| Compound | Symmetry | Method | Largest shear thickness coupling k2 [%] | Largest clamped film e31f [C/m²] | Largest harvesting figure [GPa] |
|---|---|---|---|---|---|
| orthorhombic diarsenic pentoxide | - | DFT (r2SCAN) | 0.1 | 0.12 | 0.15 |
| Au2GeS3 | Cmc21 | r2SCAN+rVV10 and r2SCAN | 0.3 | 0.11 | 0.16 |
| Ca2NiMnO6 | P312 | r2SCAN+U and HSE06 | 0.3 | 0.22 | 0.69 |
| 18H-silicon carbide | - | DFT (r2SCAN) | 0.0 | 0.04 | 0.01 |
| NiAg$_2$GeS$_4$ | #1 | r2SCAN and PBEsol+U | 6.0 | 0.50 | 2.1 |
| Cu$_2$C$_5$NH$_4$SCl | #7 | DFT (r2SCAN) | 4.1 | 0.27 | 1.3 |
| Ga$_2$MnTe$_3$S | #1 | r2SCAN+rVV10 and PBEsol+U | 0.3 | 0.12 | 0.14 |
| Ga$_2$SbAs | #122 | r2SCAN+rVV10 and r2SCAN | 0.8 | 0.23 | 0.4 |
| SrBaSiO$_4$ | #19 | DFT (r2SCAN) | 0.1 | 0.13 | 0.14 |
| TaMnLaSrO$_6$ | #7 | r2SCAN+U and HSE06 | 0.6 | 0.34 | 0.5 |
| NbMnLaCaO$_6$ | #7 | r2SCAN+U and HSE06 | 0.6 | 0.65 | 1.4 |
| MoO$_2$Cl$_2$·H$_2$O | #31 | r2SCAN+rVV10 and r2SCAN | 10.2 | 0.39 | 3.7 |
| HgZnSe$_2$ (mercury zinc selenide) | #31 | r2SCAN+rVV10 and r2SCAN | 2.3 | 0.30 | 0.68 |
| luzonite-type AlGa$_3$As$_4$ | - | DFT (r2SCAN) | 0.6 | 0.19 | 0.3 |
| VTiMnSe$_2$S$_2$ | #8 | r2SCAN and PBEsol+U | 3.3 | 0.67 | 2.5 |
| NiY$_6$Si$_2$S$_{14}$ | #143 | r2SCAN and PBEsol+U | 28.3 | 2.21 | 19.5 |
| Ba$_3$NbO$_6$ (barium niobium oxide) | #1 | r2SCAN and HSE06 | 5.2 | 0.85 | 3.6 |
| Cu$_2$CaSiS$_4$ | #121 | DFT (r2SCAN) | 25.7 | 1.41 | 19.0 |
| Mo$_2$TeSe$_3$ | #156 | r2SCAN+rVV10 and r2SCAN | 0.4 | 0.05 | 0.02 |
| Na$_2$GeO$_3$ (sodium germanate) | #36 | DFT (r2SCAN) | 12.6 | 0.64 | 5.4 |
| LiBaAs (lithium barium arsenide) | #187 | r2SCAN+rVV10 and r2SCAN | 2.5 | 0.38 | 1.2 |
| AuGeAs | #5 | DFT (r2SCAN) | 0.6 | 0.34 | 0.41 |
| MgMn$_4$O$_8$ (magnesium manganese oxide) | #7 | r2SCAN+U and HSE06 | 0.5 | 0.30 | 1.0 |
| ZnGeAsP | Cc | DFT (r2SCAN) | 0.2 | 0.15 | 0.2 |